Calculated properties

Q: What does r²SCAN+rVV10 give for the reaction triazole → C2H2N3* + H* (by N-H scission; triazole = 1,2,4-triazole) on a-HfO<sub>2</sub> with a surface OH coverage of 6.7 per nm² (lateral cell area: 1.19 nm²) (remark: one patch of a glass that a learned potential made)?
A: The d<sub>TS</sub>(H–O) of the bond formed in the reaction is 1.19 Å, the d<sub>TS</sub>(N–Hf) of the bond formed in the reaction is 2.37 Å, the N–H separation at the saddle point for the bond that breaks is 1.31 Å and the lower limit on the imaginary-mode wavenumber at the TS is 633 1/cm.

Q: What does r²SCAN+rVV10 give for the reaction AsH3 → AsH2* + H* (with the H going to the surface's O, opening one of the surface's Si-O bonds) on dried a-SiO<sub>2</sub> with strained, exposed Si sites and 1.4 free OH/nm² (lateral cell area: 1.45 nm²) (remark: one patch of a glass that a learned potential made; the slab has a lower form)?
A: The d<sub>TS</sub>(H–O) of the bond formed in the reaction is 1.51 Å, the d<sub>TS</sub>(As–Si) of the bond formed in the reaction is 2.37 Å, the As–H separation at the saddle point for the bond that breaks is 1.59 Å, the O–Si separation at the saddle point for the bond that breaks is 2.14 Å, the lower limit on the imaginary-mode wavenumber at the TS is 1056 1/cm and the ZPE(TS) − ZPE(separated reactants) is 0.00 eV.

Task: estimate the r²SCAN+rVV10 result for the reaction Ru(chd)(CO)3 → C9H7O3Ru* + H* (by C-H scission; Ru(chd)(CO)3 = tricarbonyl(1,3-cyclohexadiene)ruthenium) on Cu2O(100) with 5.6 bridging OH per nm² (a model of copper's native oxide) (1.43 nm² cell).
Answer: d<sub>TS</sub>(H–O) of the bond formed in the reaction 1.21 Å, d<sub>TS</sub>(C–Cu) of the bond formed in the reaction 1.92 Å, C–H separation at the saddle point for the bond that breaks 1.59 Å and lower limit on the imaginary-mode wavenumber at the TS 831 1/cm

Q: What does r²SCAN+rVV10 give for the reaction C5H9O2* + H2O → tBuCOOH + OH* at a full inhibitor layer of pivalic acid (bound by tBuCOOH + NH2* → C5H9O2* + NH3; 3.4 per nm²) on amorphous Si<sub>3</sub>N<sub>4</sub> with surface densities of 4.3 NH<sub>2</sub> and 4.3 NH per nm² (lateral cell area: 1.16 nm²) (remark: one patch of a glass that a learned potential made; the slab has a lower form)?
A: The d<sub>TS</sub>(H–O) of the bond formed in the reaction is 1.18 Å, the d<sub>TS</sub>(O–Si) of the bond formed in the reaction is 1.80 Å, the O–H separation at the saddle point for the bond that breaks is 1.22 Å, the O–Si separation at the saddle point for the bond that breaks is 1.84 Å, the lower limit on the imaginary-mode wavenumber at the TS is 357 1/cm and the ZPE(TS) − ZPE(separated reactants) is 0.06 eV.

Task: estimate the r²SCAN+rVV10 result for the reaction C5H13O3Si* + H* → C5H14O3Si at a full inhibitor layer of trimethoxy(propyl)silane (bound by Si(nPr)(OMe)3 + H* → SiC5H13O2* + CH4O; 1.6 per nm²) on a-Ta<sub>2</sub>O<sub>5</sub> with a surface OH coverage of 4.7 per nm² (lateral cell area: 1.27 nm²) (remark: one patch of a glass that a learned potential made; other bonds change too; the slab has a lower form).
Answer: d<sub>TS</sub>(H–O) of the bond formed in the reaction 1.43 Å, O–H separation at the saddle point for the bond that breaks 1.08 Å, O–Ta separation at the saddle point for the bond that breaks 2.57 Å, lower limit on the imaginary-mode wavenumber at the TS 200 1/cm and zero-point correction to the energy barrier (ΔZPE‡) -0.04 eV

Q: What does r²SCAN+rVV10 give for the reaction C3H9OSi* + H2 → C3H10OSi + H* at a full inhibitor layer of (dimethylamino)trimethylsilane (bound by SiMe3(NMe2) + H* → SiC3H9* + C2H7N; 2.7 per nm²) on amorphous WO<sub>3</sub> with 4.1 × 10¹⁴ OH/cm² (model of W native oxide) (lateral cell area: 1.46 nm²) (remark: one patch of a glass that a learned potential made)?
A: The d<sub>TS</sub>(H–O) of the bond formed in the reaction is 1.30 Å, the d<sub>TS</sub>(H–W) of the bond formed in the reaction is 1.95 Å, the interatomic H–H distance at the TS for a bond that breaks is 0.91 Å and the lower limit on the imaginary-mode wavenumber at the TS is 955 1/cm.

Task: estimate the r²SCAN+rVV10 result for the reaction C4H11O3Si* + H* → Si(nBu)(OH)3 at a full inhibitor layer of butyltrihydroxysilane (bound by Si(nBu)(OH)3 + OH* → SiC4H11O3* + H2O; 3.6 per nm²) on a-Al<sub>2</sub>O<sub>3</sub> with a surface OH coverage of 7.2 per nm² (lateral cell area: 1.11 nm²) (remark: one patch of a glass that a learned potential made; the slab has a lower form).
Answer: d<sub>TS</sub>(H–O) of the bond formed in the reaction 1.17 Å, O–H separation at the saddle point for the bond that breaks 1.28 Å and lower limit on the imaginary-mode wavenumber at the TS 629 1/cm

Task: estimate the r²SCAN+rVV10 result for the reaction H2O → OH* + H* (dissociative adsorption) on bare W(110) surface (1.13 nm² slab cell).
Answer: transition-state interatomic distance of the H–O bond broken in the reaction 1.17 Å and minimum possible magnitude of the imaginary frequency at the saddle point 1141 1/cm

Q: What does r²SCAN+rVV10 give for the reaction N-AlMe(OiPr)* + H → N-AlMe* + iPrOH (ligand's removal by a hydrogen atom; following N-H* + AlMe2(OiPr) → N-AlMe(OiPr)* + CH4; the grafted Al is bonded to one N and one NH2 of the surface) on AlN(10-10) fully covered by NH<sub>2</sub> on the top Al sites and H on the top N sites, one per site (0.93 nm² slab cell)?
A: The transition-state interatomic distance of the H–O bond made in the reaction is 1.18 Å, the transition-state interatomic distance of the Al–O bond broken in the reaction is 1.85 Å and the minimum possible magnitude of the imaginary frequency at the saddle point is 949 1/cm.

Task: estimate the r²SCAN+rVV10 result for the reaction OH* + aniline → NHPh* + H2O on TiN(111), with a full layer of O in the places of the next N, and H on one O in three (0.93 nm² cell).
Answer: d<sub>TS</sub>(H–O) of the bond formed in the reaction 0.99 Å, d<sub>TS</sub>(Ti–N) of the bond formed in the reaction 2.15 Å, N–H separation at the saddle point for the bond that breaks 1.69 Å, smallest of the 3 scissile titanium–oxygen bond distances at the transition state 2.35 Å, longest titanium–oxygen distance in the transition state among the 3 such bonds broken in the reaction 3.79 Å and lower limit on the imaginary-mode wavenumber at the TS 113 1/cm

Task: estimate the r²SCAN+rVV10 result for the reaction O-H* + MoOCl4 → O-MoCl4(OH)* on amorphous Si<sub>2</sub>N<sub>2</sub>O surface terminated with 1.7 NH<sub>2</sub>, 3.4 OH and 3.4 NH groups per nm² (lateral cell area: 1.18 nm²) (remark: one patch of a glass that a learned potential made; the slab has a lower form).
Answer: d<sub>TS</sub>(H–O) of the bond formed in the reaction 1.16 Å, d<sub>TS</sub>(Mo–O) of the bond formed in the reaction 1.91 Å, O–H separation at the saddle point for the bond that breaks 1.24 Å and lower limit on the imaginary-mode wavenumber at the TS 308 1/cm

Q: What does r²SCAN+rVV10 give for the reaction OH* + aniline → NHPh* + H2O on Si0.5Ge0.5(100), with OH on each dimer's Si and H on its Ge, on alternate sides of the row (1.22 nm² cell) (remark: one random arrangement of the alloy)?
A: The d<sub>TS</sub>(H–O) of the bond formed in the reaction is 1.48 Å, the d<sub>TS</sub>(Si–N) of the bond formed in the reaction is 1.93 Å, the N–H separation at the saddle point for the bond that breaks is 1.11 Å, the Si–O separation at the saddle point for the bond that breaks is 2.30 Å and the lower limit on the imaginary-mode wavenumber at the TS is 319 1/cm.